First-principles data

PBE gives Pt5RuGe2Si (Pm) (+2% biaxial strain in the (100) plane) a density of states within about 0.2 eV of the Fermi level of 0.505 states/eV per atom, an energy relative to the unstrained cell of 3.850 meV/atom and a mean in-plane stress, positive in tension of 2.119 GPa.
LDA gives WTaSe2Te2 (P-6m2) (+1.6% uniaxial strain along [1-100]) a density of states within about 0.2 eV of the Fermi level of 0.549 states/eV per atom.
LDA predicts that Cu₄CoPtNi₂ intermetallic (#99) has a density of states within about 0.2 eV of the Fermi level of 1.074 states/eV per atom, a spin polarisation near the Fermi level of -60.72 % and a largest spin moment on one atom of 1.591 μB.
PBEsol predicts that ordered Zr₀.₄Hf₀.₆N (#139) has a density of states within about 0.2 eV of the Fermi level of 0.313 states/eV per atom.
r²SCAN gives TiCu intermetallic (#187) a density of states within about 0.2 eV of the Fermi level of 1.119 states/eV per atom and a mean Fermi velocity of 2.915 10⁵ m/s.
PBEsol gives shandite-type Ni₃Sn₂S₂ (ε_biax = +0.5% in the (101̄0) plane) a density of states within about 0.2 eV of the Fermi level of 0.516 states/eV per atom, an energy relative to the unstrained cell of 0.373 meV/atom and a mean in-plane stress, positive in tension of 0.775 GPa.
LDA predicts that rutile tungsten dioxide has a density of states within about 0.2 eV of the Fermi level of 0.249 states/eV per atom.
r²SCAN gives tantalum phosphide (#187) a density of states within about 0.2 eV of the Fermi level of 0.134 states/eV per atom.